First-principles data

| compound | symmetry | functional | Fermi-level density of states [per eV per atom] |
|---|---|---|---|
| intermetallic Y2ZnAl2 | C2/m | r2SCAN | 0.43 |